Q: What does PBEsol give for the Σ11 (113)[1-10] symmetric tilt grain boundary in rock-salt HfN (remark: not checked against measurements)?
A: The grain boundary energy per unit area is 2.120 J m-2.

Task: estimate the RPBE result for the Σ11 (110)/(-7 -7 12)[1-10] asymmetric tilt grain boundary in bcc Mo (remark: the same calculation in r2SCAN missed its lab check).
Answer: grain boundary energy per unit area 1.903 J m-2

Q: What does RPBE give for the Σ3 (112)[1-10] symmetric tilt grain boundary in fluorite NiSi2 (remark: not checked against measurements)?
A: The grain boundary energy per unit area is 0.526 J m-2.

Task: estimate the r²SCAN result for the Σ39 (752)[-111] symmetric tilt grain boundary in CsCl-type RhAl (remark: not checked against measurements).
Answer: grain boundary energy per unit area 1.576 J m-2 and V<sub>xs</sub>/A 0.37 Å

Q: What does r²SCAN give for an asymmetric Σ3 (77-8)/(-1-14) grain boundary with a [1-10] tilt axis in bcc Ta (remark: this method missed its lab check)?
A: The grain boundary energy per unit area is 0.532 J m-2 and the V<sub>xs</sub>/A is 0.05 Å.

Task: estimate the r²SCAN result for the Σ59 (553)[1-10] symmetric tilt grain boundary in rock-salt TiC (remark: not checked against measurements).
Answer: grain boundary energy per unit area 2.516 J m-2 and boundary excess volume V<sub>xs</sub> per unit area 0.42 Å

Q: What does PBEsol give for the Σ9 (114)[1-10] symmetrical tilt grain boundary of face-centred cubic Ir (remark: the same calculation in r2SCAN missed its lab check; a lower structure may exist)?
A: The grain boundary energy per unit area is 1.736 J m-2.

Task: estimate the r²SCAN result for the Σ3 (441)/(225)[1-10] ATGB in CsCl-type RuAl (remark: not checked against measurements).
Answer: grain boundary energy per unit area 1.569 J m-2 and V<sub>xs</sub>/A 0.38 Å

Q: What does r²SCAN give for the Σ17 (410) boundary between NaCl-type ZrN grains tilted symmetrically about [001] (remark: not checked against measurements)?
A: The grain boundary energy per unit area is 2.246 J m-2 and the boundary excess volume V<sub>xs</sub> per unit area is 1.19 Å.

Q: What does PBEsol give for the (101) twin boundary in monoclinic ZrO2 (remark: not checked against measurements; a lower structure may exist)?
A: The grain boundary energy per unit area is 0.538 J m-2.

Task: estimate the r²SCAN result for the (314) twin plane boundary in C11b-phase MoSi<sub>2</sub> (remark: not checked against measurements).
Answer: grain boundary energy per unit area 2.062 J m-2 and V<sub>xs</sub>/A 0.15 Å

Q: What does RPBE give for the Σ3 (110) twist grain boundary in fcc Cu (remark: the same calculation in r2SCAN missed its lab check; a lower structure may exist)?
A: The grain boundary energy per unit area is 0.648 J m-2.